First-principles data

crystal; symmetry; functional; result
Ca3Ni4Zn4; I-43m; r2SCAN; "electric field gradient V_zz at Ca -4.07 ×10²¹ V/m²; η_Q(Ca) 0.00; modulus of the calcium nuclear quadrupole coupling e²Qq/h 4.02 MHz; highest Ca NQR frequency 0.861 MHz; electric field gradient V_zz at Ni -1.48 ×10²¹ V/m²; η_Q(Ni) 0.00"
Sr3Co(CN)3; P63/m; r2SCAN; "electric field gradient V_zz at Sr 6.32 ×10²¹ V/m²; η_Q(Sr) 0.41; modulus of the strontium nuclear quadrupole coupling e²Qq/h 46.6 MHz; highest Sr NQR frequency 7.66 MHz; electric field gradient V_zz at Co 0.94 ×10²¹ V/m²; η_Q(Co) 0.00"
Rb2CuAgH4; Fddd; r2SCAN; "electric field gradient V_zz at Rb 3.31 ×10²¹ V/m²; η_Q(Rb) 0.79; modulus of the rubidium nuclear quadrupole coupling e²Qq/h 10.7 MHz; highest Rb NQR frequency 5.87 MHz; electric field gradient V_zz at Cu -4.01 ×10²¹ V/m²; η_Q(Cu) 0.02"
HfNbSb; Pmmn; r2SCAN; "electric field gradient V_zz at Hf -18.1 ×10²¹ V/m²; η_Q(Hf) 0.33; modulus of the hafnium nuclear quadrupole coupling e²Qq/h 1475 MHz; highest Hf NQR frequency 313 MHz; electric field gradient V_zz at Nb 4.44 ×10²¹ V/m²; η_Q(Nb) 0.61"
Ti4Cr2Ge5; Ibam; r2SCAN; "electric field gradient V_zz at Cr 2.12 ×10²¹ V/m²; η_Q(Cr) 0.04; modulus of the chromium nuclear quadrupole coupling e²Qq/h 7.70 MHz; highest Cr NQR frequency 3.85 MHz"
Al16Si2B6O37; C2/m; r2SCAN; "electric field gradient V_zz at Si -0.81 ×10²¹ V/m²; η_Q(Si) 0.74"
Mg7Cu; P-6m2; r2SCAN; "electric field gradient V_zz at Cu -0.20 ×10²¹ V/m²; η_Q(Cu) 0.00; modulus of the copper nuclear quadrupole coupling e²Qq/h 1.05 MHz; highest Cu NQR frequency 0.526 MHz"
Ti10CrSb5; I422; r2SCAN; "electric field gradient V_zz at Cr 2.08 ×10²¹ V/m²; η_Q(Cr) 0.00; modulus of the chromium nuclear quadrupole coupling e²Qq/h 7.56 MHz; highest Cr NQR frequency 3.78 MHz"
TiMnCo; Imma; r2SCAN; "electric field gradient V_zz at Ti 1.79 ×10²¹ V/m²; η_Q(Ti) 0.03; modulus of the titanium nuclear quadrupole coupling e²Qq/h 10.7 MHz; highest Ti NQR frequency 2.29 MHz; electric field gradient V_zz at Mn -4.93 ×10²¹ V/m²; η_Q(Mn) 0.20"
Nb6CoRu; Pm-3; r2SCAN; "electric field gradient V_zz at Nb 13.3 ×10²¹ V/m²; η_Q(Nb) 0.34; modulus of the niobium nuclear quadrupole coupling e²Qq/h 103 MHz; highest Nb NQR frequency 17.0 MHz; electric field gradient V_zz at Co -0.60 ×10²¹ V/m²; η_Q(Co) 0.52"
ScCo2B2C; I4/mmm; r2SCAN; "electric field gradient V_zz at C -1.79 ×10²¹ V/m²; η_Q(C) 0.00"
KV4O10; Cmcm; r2SCAN+U; "electric field gradient V_zz at K 0.17 ×10²¹ V/m²; η_Q(K) 0.20; modulus of the potassium nuclear quadrupole coupling e²Qq/h 0.242 MHz; highest K NQR frequency 0.122 MHz"
SrCaMnWO6; F-43m; r2SCAN+U; "electric field gradient V_zz at W -0.047 ×10²¹ V/m²; η_Q(W) 0.00; electric field gradient V_zz at O -0.82 ×10²¹ V/m²; η_Q(O) 0.62; modulus of the oxygen nuclear quadrupole coupling e²Qq/h 0.510 MHz; highest O NQR frequency 0.144 MHz"
CsY(SeO4)2; P-3; r2SCAN; "electric field gradient V_zz at Se -6.30 ×10²¹ V/m²; η_Q(Se) 0.00"
Y2NiPdC; P4/mmm; r2SCAN; "electric field gradient V_zz at C -2.23 ×10²¹ V/m²; η_Q(C) 0.00"
RbCeMnSe3; Cmcm; r2SCAN+rVV10; "electric field gradient V_zz at Rb -0.41 ×10²¹ V/m²; η_Q(Rb) 0.53; modulus of the rubidium nuclear quadrupole coupling e²Qq/h 1.32 MHz; highest Rb NQR frequency 0.691 MHz; electric field gradient V_zz at Mn -3.43 ×10²¹ V/m²; η_Q(Mn) 0.22"
Y5CuAg4; P4/mmm; r2SCAN; "electric field gradient V_zz at Cu 0.54 ×10²¹ V/m²; η_Q(Cu) 0.00; modulus of the copper nuclear quadrupole coupling e²Qq/h 2.89 MHz; highest Cu NQR frequency 1.45 MHz"
Mg4NiCu3; P4/mmm; r2SCAN; "electric field gradient V_zz at Mg -0.19 ×10²¹ V/m²; η_Q(Mg) 0.88; modulus of the magnesium nuclear quadrupole coupling e²Qq/h 0.905 MHz; highest Mg NQR frequency 0.244 MHz; electric field gradient V_zz at Ni -0.45 ×10²¹ V/m²; η_Q(Ni) 0.00"
NaAg2ZnF6; P21/c; r2SCAN; "electric field gradient V_zz at Zn 3.90 ×10²¹ V/m²; η_Q(Zn) 0.39; modulus of the zinc nuclear quadrupole coupling e²Qq/h 11.5 MHz; highest Zn NQR frequency 3.36 MHz"
Rh3SbTe; Pmc21; r2SCAN; "electric field gradient V_zz at Sb 20.9 ×10²¹ V/m²; η_Q(Sb) 0.08; modulus of the antimony nuclear quadrupole coupling e²Qq/h 275 MHz; highest Sb NQR frequency 82.2 MHz; electric field gradient V_zz at Te -12.0 ×10²¹ V/m²; η_Q(Te) 0.69"
Cu2ZnO4; I41/a; r2SCAN; "electric field gradient V_zz at Cu -8.86 ×10²¹ V/m²; η_Q(Cu) 0.33; modulus of the copper nuclear quadrupole coupling e²Qq/h 47.1 MHz; highest Cu NQR frequency 24.0 MHz; electric field gradient V_zz at Zn 5.25 ×10²¹ V/m²; η_Q(Zn) 0.00"
Tl2Sc2UTe6; C2/m; r2SCAN+rVV10; "electric field gradient V_zz at Tl -4.71 ×10²¹ V/m²; η_Q(Tl) 0.15; electric field gradient V_zz at Sc -0.44 ×10²¹ V/m²; η_Q(Sc) 0.75; modulus of the scandium nuclear quadrupole coupling e²Qq/h 2.35 MHz; highest Sc NQR frequency 0.473 MHz"
Y8Si3PS4; R-3m; r2SCAN; "electric field gradient V_zz at Si 0.25 ×10²¹ V/m²; η_Q(Si) 0.73; electric field gradient V_zz at P 0.94 ×10²¹ V/m²; η_Q(P) 0.00"
Mn3CrSe6; R-3; r2SCAN; "electric field gradient V_zz at Cr -0.88 ×10²¹ V/m²; η_Q(Cr) 0.00; modulus of the chromium nuclear quadrupole coupling e²Qq/h 3.20 MHz; highest Cr NQR frequency 1.60 MHz; electric field gradient V_zz at Se 4.62 ×10²¹ V/m²; η_Q(Se) 0.99"